First-principles data

GaP (F-43m) with Sn on 1.56% of the Ga sites (3.9×10²⁰ cm⁻³), periodic array of neutral dopants, at the undoped r2SCAN lattice, no spin-orbit coupling
functional: LAK on r²SCAN geometries
remark: the same calculation in HSE06 missed its lab check; the sampled k-points may miss some valleys
Fermi level position with respect to the valence band edge (EF − Ev): 2.353 eV
m*_opt (electrons): 0.420 mₑ
bare free-carrier plasmon energy: 1.13 eV

heavily doped CdTe (F-43m) with 1.56% substitution of Te by I ([I] = 2.3×10²⁰ cm⁻³), neutral dopant repeated periodically, cell clamped at the dopant-free r2SCAN+rVV10 lattice, SO coupling ignored
functional: r2SCAN meta-GGA
remark: the same calculation in HSE06 missed its lab check
Fermi level position with respect to the valence band edge (EF − Ev): 1.970 eV
doping-induced increase in optical bandgap: 0.834 eV
m*_opt (electrons): 0.277 mₑ
bare free-carrier plasmon energy: 1.06 eV

Zr-doped α-Ga₂O₃ (R-3c) with 6.25% of the Ga sites substituted (2.6×10²¹ cm⁻³), periodically repeated neutral dopants, lattice constants fixed at the undoped r2SCAN values, no SOC
functional: TASK on r²SCAN geometries
remark: the same calculation in HSE06 missed its lab check; the band is ill-defined, so it's taken as rigid; the Fermi level is uncertain; dopant states pin the Fermi level, so the carrier count is an estimate
Fermi level position with respect to the valence band edge (EF − Ev): 6.384 eV

anatase TiO2 (I41/amd) with Sb on 1.56% of the Ti sites (4.6×10²⁰ cm⁻³), periodic array of neutral dopants, at the undoped r2SCAN lattice, no spin-orbit coupling
functional: LAK on r²SCAN geometries
remark: the same calculation in HSE06 missed its lab check
Fermi level position with respect to the valence band edge (EF − Ev): 2.995 eV
m*_opt (electrons): 0.819 mₑ
bare free-carrier plasmon energy: 0.878 eV

GaP (F-43m) with a substitutional silicon concentration of 1.5×10²¹ cm⁻³ (6.25% of the gallium sublattice), periodically repeated neutral dopants, lattice constants fixed at the undoped r2SCAN values, no SOC
functional: r2SCAN meta-GGA
remark: the same calculation in HSE06 missed its lab check; the sampled k-points may miss some valleys
Fermi level position with respect to the valence band edge (EF − Ev): 2.091 eV
m*_opt (electrons): 0.407 mₑ
bare free-carrier plasmon energy: 2.29 eV

SnO₂ (tetragonal, P42/mnm) with 2.08% P occupancy of the Sn site (5.7×10²⁰ cm⁻³), periodically repeated neutral dopants, lattice constants fixed at the undoped r2SCAN values, no SOC
functional: r2SCAN meta-GGA
remark: the same calculation in HSE06 missed its lab check
Fermi level position with respect to the valence band edge (EF − Ev): 2.524 eV
doping-induced increase in optical bandgap: 0.866 eV
m*_opt (electrons): 0.342 mₑ
bare free-carrier plasmon energy: 1.52 eV

CdSe:Br (wurtzite, P6₃mc) with Br replacing 2.78% of the Se atoms (4.9×10²⁰ cm⁻³), neutral dopant repeated periodically, cell clamped at the dopant-free r2SCAN+rVV10 lattice, SO coupling ignored
functional: TASK on r²SCAN geometries
remark: the same calculation in HSE06 missed its lab check
Fermi level position with respect to the valence band edge (EF − Ev): 2.990 eV
doping-induced increase in optical bandgap: 1.053 eV
m*_opt (electrons): 0.344 mₑ
bare free-carrier plasmon energy: 1.40 eV

BP (F-43m) with a substitutional selenium concentration of 1.3×10²¹ cm⁻³ (3.12% of the phosphorus sublattice), periodically repeated neutral dopants, lattice constants fixed at the undoped r2SCAN values, no SOC
functional: LAK on r²SCAN geometries
remark: the same calculation in HSE06 missed its lab check
Fermi level position with respect to the valence band edge (EF − Ev): 2.027 eV
m*_opt (electrons): 0.436 mₑ
bare free-carrier plasmon energy: 2.06 eV

AlAs (F-43m) with Se on 1.56% of the As sites (3.4×10²⁰ cm⁻³), periodic array of neutral dopants, at the undoped r2SCAN lattice, no spin-orbit coupling
functional: HSE06 on r²SCAN geometries
remark: this method missed its lab check
Fermi level position with respect to the valence band edge (EF − Ev): 2.288 eV
m*_opt (electrons): 0.363 mₑ
bare free-carrier plasmon energy: 1.14 eV

MgZnO₂ (Pmc21) with Nb replacing 6.25% of the Zn atoms, i.e. 1.3×10²¹ Nb atoms per cm³, ordered alloy, neutral dopants in a periodic supercell, undoped r2SCAN lattice parameters, without SOC
functional: HSE06 on r²SCAN geometries
remark: this method missed its lab check
Fermi level position with respect to the valence band edge (EF − Ev): 4.828 eV
doping-induced increase in optical bandgap: 0.996 eV
m*_opt (electrons): 0.490 mₑ
bare free-carrier plasmon energy: 1.93 eV

Si₃Ge:Bi (P-4m2, [Bi] = 1.9×10²⁰ cm⁻³, 1.56% of Ge sites), ordered alloy, neutral dopants in a periodic supercell, undoped r2SCAN lattice parameters, without SOC
functional: LAK on r²SCAN geometries
remark: the same calculation in HSE06 missed its lab check; the sampled k-points may miss some valleys
Fermi level position with respect to the valence band edge (EF − Ev): 1.065 eV
m*_opt (electrons): 0.454 mₑ
bare free-carrier plasmon energy: 0.756 eV

ZnSe (F-43m) with Al on 6.25% of the Zn sites (1.4×10²¹ cm⁻³), periodic array of neutral dopants, at the undoped r2SCAN lattice, no spin-orbit coupling
functional: LAK on r²SCAN geometries
remark: the same calculation in HSE06 missed its lab check; the sampled k-points may miss some valleys
Fermi level position with respect to the valence band edge (EF − Ev): 3.547 eV
doping-induced increase in optical bandgap: 1.371 eV
m*_opt (electrons): 0.417 mₑ
bare free-carrier plasmon energy: 2.13 eV

MgZnO₂ (Pmc21) with In replacing 6.25% of the Zn atoms, i.e. 1.3×10²¹ In atoms per cm³, ordered alloy, neutral dopants in a periodic supercell, undoped r2SCAN lattice parameters, without SOC
functional: TASK on r²SCAN geometries
remark: the same calculation in HSE06 missed its lab check
Fermi level position with respect to the valence band edge (EF − Ev): 4.354 eV
doping-induced increase in optical bandgap: 0.587 eV

cubic BN (F-43m) with Ge on 3.12% of the B sites (2.7×10²¹ cm⁻³), periodic array of neutral dopants, at the undoped r2SCAN lattice, no spin-orbit coupling
functional: LAK on r²SCAN geometries
remark: the same calculation in HSE06 missed its lab check
Fermi level position with respect to the valence band edge (EF − Ev): 6.051 eV
m*_opt (electrons): 0.456 mₑ
bare free-carrier plasmon energy: 2.84 eV